crystal; symmetry; method; V/N [Å³/atom]
CdHgS2; P-4m2; MACE-MPA-0+D3(BJ) (machine-learned potential); 25.7